DFT results

Task: estimate the MEAM (force field) result for a (110)-oriented Pd surface (8.2 Å thick film).
Answer: surface energy 1.73 J/m²
In the lab, Pd (fcc, Fm-3m) shows a mean surface energy of 2.1 J/m².

Q: What does r2SCAN give for a (11-20)-oriented HfMoN2 surface (P-6m2) (7.2 Å thick film)?
A: The surface energy is 1.32 J/m².

Task: estimate the LDA result for a (001)-oriented C54 TiSi2 surface (8.6 Å thick film) (remark: doubtful: it includes the strain energy of another functional's geometry).
Answer: surface energy 2.26 J/m²

Task: estimate the rev-vdW-DF2 result for a (10-10)-oriented AuCuSn2 surface (P-3m1) (14.9 Å thick film) (remark: doubtful: it includes the strain energy of another functional's geometry).
Answer: surface energy 0.80 J/m²

Task: estimate the PBEsol result for a (100)-oriented SrHBr surface (P4/nmm) (6.3 Å thick film).
Answer: surface energy 0.55 J/m²

Q: What does PBEsol give for a (11-20)-oriented SrAlGeH surface (P3m1) (4.2 Å thick film)?
A: The surface energy is 0.96 J/m².

Task: estimate the LDA result for the (11-20) surface of NbW2CN2 (P-6m2) (4.3 Å film).
Answer: surface energy 3.60 J/m²

Q: What does revPBE give for the (010) surface of TaWMo2Si8 (Cmm2) (11.8 Å film) (remark: doubtful: it includes the strain energy of another functional's geometry)?
A: The surface energy is 2.23 J/m².

Task: estimate the PBEsol result for the (11-20) surface of Li2ClBr (P3m1) (12.0 Å film).
Answer: surface energy 0.19 J/m²

Q: What does AM05 give for a (11-20)-oriented ordered KCl0.6Br0.4 surface (R-3m) (4.5 Å thick film) (remark: doubtful: it includes the strain energy of another functional's geometry)?
A: The surface energy is 0.21 J/m².

Q: What does PBEsol give for a (110)-oriented NbRh surface (P4/mmm) (6.0 Å thick film)?
A: The surface energy is 2.71 J/m².

Q: What does SevenNet-0 (machine-learned potential) give for a (11-20)-oriented NiSnSb2 surface (R3m) (4.2 Å thick film)?
A: The surface energy is 0.35 J/m².

Task: estimate the LDA result for a (110)-oriented WGeSi surface (I4mm) (4.6 Å thick film) (remark: doubtful: it includes the strain energy of another functional's geometry).
Answer: surface energy 2.23 J/m²

Q: What does revPBE give for a (010)-oriented HfZrTiN3 surface (Imm2) (4.4 Å thick film) (remark: doubtful: it includes the strain energy of another functional's geometry)?
A: The surface energy is 1.25 J/m².

Q: What does r2SCAN give for the (11-20) surface of InAl2BSb4 (R3m) (10.5 Å film) (remark: doubtful: it includes the strain energy of another functional's geometry)?
A: The surface energy is 0.38 J/m².

Task: estimate the PET-MAD-S 1.6 (machine-learned potential) result for a (10-10)-oriented Au2CuSn3 surface (P-3m1) (7.4 Å thick film).
Answer: surface energy 0.73 J/m²